First-principles data

MoRu2B4 in Immm, keeping the MoFe2B4 lattice
functional: LDA
computed band gap: 0.0 eV

LaFe2Sn in P63/mmc, keeping the LaFe2Ge lattice
functional: MGGAC
computed band gap: 0.0 eV

CaB2F8 in P-3m1
functional: HSE06
computed band gap: 10.4 eV

La2Fe2SiGe3 in Cm
functional: HSE06
computed band gap: 0.0 eV

Cu4Cd2SnSiS2Se6 in Cm, uniaxially strained by +2% along [001]
functional: rev-vdW-DF2
remark: doubtful: the gap is so narrow that the bands may be crossed or inverted
computed band gap: 0.1 eV

HfZrTaTe6 in R3
functional: rev-vdW-DF2
computed band gap: 0.0 eV

GaAlPAs in Pmm2
functional: QSGW
computed band gap: 2.1 eV

BaAgLiSe2 in Cmme
functional: TM
computed band gap: 1.5 eV

6H-Ba3SrTa2O9, pressure: 3 GPa
functional: HSE06
computed band gap: 5.8 eV

Mg2Cd3Se4Te in Imm2
functional: GGA-PBEsol
computed band gap: 0.9 eV

HfPtS3Te in P3m1, on the lattice of TiPtS3Te
functional: BEEF-vdW
computed band gap: 0.2 eV

half-Heusler ThRhSb
functional: r²SCAN
computed band gap: 0.9 eV

Fe7Ni in P2/m
functional: BEEF-vdW
computed band gap: 0.0 eV

La2Hf2O7 in C2/m
functional: HSE06
computed band gap: 5.6 eV
experimental value: La2Hf2O7 (amorphous): optical gap = 5.43 eV (film, indirect, annealed at 850 C, transmittance Tauc plot)

In3GaAl2Sb6 in Cm, Cm configuration, 50% heteroatomic pairs
functional: GW (G0W0 from HSE06)
computed band gap: 0.8 eV

sodium hexafluoroscandate in Fm-3m
functional: r²SCAN
computed band gap: 6.6 eV

Cd3Zn2Te4Se in Cm, pressure: 6 GPa
functional: revM06
computed band gap: 3.3 eV

TCNE in Pm-3m
functional: DD-RSH-CAM
computed band gap: 5.6 eV

D022 NbPd3, pressure: 8 GPa
functional: r²SCAN
computed band gap: 0.0 eV

Cd5ZnS2Te4 in Cm, -1.5% biaxial strain in the (001) plane
functional: MN15
computed band gap: 2.3 eV

Nb2WTe6 in C2/m
functional: rev-vdW-DF2
computed band gap: 0.0 eV

barium orthogermanate in I4/mmm
functional: LAK
computed band gap: 3.3 eV

In2Al2BP5 in Cm, +2.4% isotropic strain within the (010) plane
functional: HSE06
computed band gap: 1.5 eV

Pb5Sn3 in P4/mmm
functional: GGA-PBEsol
computed band gap: 0.0 eV